Calculated properties

WCS (C2/m)
functional: r²SCAN
cell parameter a: 8.329 angstrom
b lattice parameter: 3.094 angstrom
lattice parameter c: 6.537 angstrom
theoretical density: 10.62 g/cm^3
mean distance to the closest neighbouring atom: 2.070 angstrom
conventional unit cell angle β: 122.2 deg

Zr₄CP₄ (I4/mmm)
functional: GGA-PBEsol
cell parameter a: 4.586 angstrom
lattice parameter c: 20.18 angstrom
theoretical density: 3.919 g/cm^3
mean distance to the closest neighbouring atom: 2.438 angstrom
shortest Zr–neighbor distance in the first coordination shell: 2.293 angstrom
longest Zr bond length in the first coordination shell: 2.529 angstrom

SrLa₂Cr₂O₇ (I4/mmm)
functional: PBE+U
cell parameter a: 3.947 angstrom
lattice parameter c: 20.31 angstrom

RuCo2PdSi8 (P4/mmm), at 4 GPa
functional: GGA-PBE
cell parameter a: 3.767 angstrom
lattice parameter c: 11.71 angstrom
theoretical density: 5.496 g/cm^3
mean distance to the closest neighbouring atom: 2.327 angstrom
shortest Si–neighbor distance in the first coordination shell: 2.280 angstrom
longest Si bond length in the first coordination shell: 2.664 angstrom